DFT results

Si(111), with one H on each top Si atom, reaction Si-H* + AlMe2(OiPr) → Si-AlMe(OiPr)* + CH4 (ligand exchange on a hydrogen-ended surface), 1.15 nm² cell | rev-vdW-DF2//r²SCAN+rVV10 (remark: not checked against measurements) | E_act (adsorbed reactants → TS) 1.10 eV | TS energy relative to isolated reactants 0.58 eV | E(TS) − E(adsorbed products) 1.48 eV | maximum rise in energy from any state to a later one on the full reaction and desorption profile 1.10 eV